Calculated properties

Formula  Space group  Method  Result
RbCmSe4  P4/nbm  r2SCAN+rVV10  density of states effective mass for electrons 2.1 mₑ; effective density of states in the conduction band at 300 K 7.8e+19 per cm³; energy distance to the next-lowest conduction band with the same spin orientation 0.22 eV; hole effective mass 0.59 mₑ; valence-band density-of-states effective mass 1.3 mₑ; effective density of states at the valence band edge at 300 K 3.7e+19 per cm³
antifluorite Na2Po  -  r2SCAN+rVV10  density of states effective mass for electrons 0.17 mₑ; effective density of states in the conduction band at 300 K 1.8e+18 per cm³; spacing of the two lowest CBs 4.09 eV; hole effective mass 1.5 mₑ; valence-band density-of-states effective mass 5.4 mₑ; effective density of states at the valence band edge at 300 K 3.1e+20 per cm³
F8Na6V  Fm-3m  r2SCAN+U  density of states effective mass for electrons 0.37 mₑ; effective density of states in the conduction band at 300 K 5.6e+18 per cm³; energy distance to the next-lowest conduction band with the same spin orientation 2.09 eV; energy of the opposite-spin conduction band minimum above the CBM 0.16 eV; valence-band density-of-states effective mass 42 mₑ; effective density of states at the valence band edge at 300 K 6.8e+21 per cm³
C18H14N2O4Zn  C2/c  r2SCAN+rVV10  density of states effective mass for electrons 6.7 mₑ; effective density of states in the conduction band at 300 K 4.4e+20 per cm³; spacing of the two lowest CBs 0.00 eV; hole effective mass 14 mₑ; valence-band density-of-states effective mass 15 mₑ; effective density of states at the valence band edge at 300 K 1.4e+21 per cm³
C14H13ClN2PdS  P-1  r2SCAN+rVV10  density of states effective mass for electrons 9.0 mₑ; effective density of states in the conduction band at 300 K 6.8e+20 per cm³; spacing of the two lowest CBs 0.10 eV; hole effective mass 7.7 mₑ; valence-band density-of-states effective mass 7.2 mₑ; effective density of states at the valence band edge at 300 K 4.8e+20 per cm³
N4NdPmPr2  P2/m  DFT (r2SCAN)  density of states effective mass for electrons 0.34 mₑ; effective density of states in the conduction band at 300 K 5e+18 per cm³; spacing of the two lowest CBs 0.00 eV; hole effective mass 0.48 mₑ; valence-band density-of-states effective mass 1.3 mₑ; effective density of states at the valence band edge at 300 K 3.5e+19 per cm³
K6NbTlAs4  Pnma  r2SCAN+rVV10  density of states effective mass for electrons 2.3 mₑ; effective density of states in the conduction band at 300 K 8.7e+19 per cm³; spacing of the two lowest CBs 0.00 eV; hole effective mass 4.4 mₑ; valence-band density-of-states effective mass 8.9 mₑ; effective density of states at the valence band edge at 300 K 6.7e+20 per cm³
Ca2CrNbO6  P21/c  r2SCAN+U  density of states effective mass for electrons 1.5 mₑ; effective density of states in the conduction band at 300 K 4.5e+19 per cm³; energy distance to the next-lowest conduction band with the same spin orientation 0.02 eV; hole effective mass 3.8 mₑ; valence-band density-of-states effective mass 5.3 mₑ; effective density of states at the valence band edge at 300 K 3.1e+20 per cm³